{"compound": "In₅N₄As", "space_group": "Imm2, orthorhombic", "method": "DFT (PBEsol)", "remark": "without LO-TO splitting", "highest zone-center phonon [cm⁻¹]": 538}
{"compound": "LuCuSe2", "space_group": "R-3m", "method": "SCAN", "remark": "doubtful: it includes the strain energy of another functional's geometry", "formation energy [eV per atom]": -1.18}
{"compound": "In₇P₂As₂Sb₃", "space_group": "R3m, rhombohedral", "system": "+1.2% uniaxial strain along [0001]", "method": "r2SCAN meta-GGA", "volume [Å³ per atom]": 30.7}
{"compound": "Na2TiO3", "space_group": "Imm2", "method": "PET-MAD-S 1.6 (machine-learned potential)", "volume [Å³ per atom]": 11.6}
{"compound": "Hg5S3Te2", "space_group": "I-4m2", "method": "DFT-LDA", "elastic constant C44 [GPa]": 19.40, "Poisson's ratio (Hill average)": 0.383, "longitudinal speed of sound in a polycrystal [km/s]": 3.075, "transverse speed of sound in a polycrystal [km/s]": 1.340, "elastic Debye temperature [K]": 148.1}
{"compound": "YRu₂In₂C", "space_group": "P4/mmm, tetragonal", "method": "SevenNet-0 (machine-learned potential)", "remark": "without LO-TO splitting", "highest zone-center phonon [cm⁻¹]": 257}
{"compound": "In₅N₂PAs₂", "space_group": "Cm, monoclinic", "method": "PET-OMat-S (machine-learned potential)", "volume [Å³ per atom]": 22.7}
{"compound": "alpha-titanium", "system": "-2.4% uniaxial strain along [1-100]", "method": "r2SCAN meta-GGA", "electron-phonon coupling constant λ": 0.615, "electrons' mean free path at 300 K [nm]": 2.713, "lab value": "unstrained Ti (P63/mmc): electron–phonon coupling constant 0.38 (empirical, from tunnelling, Tc and specific heat)"}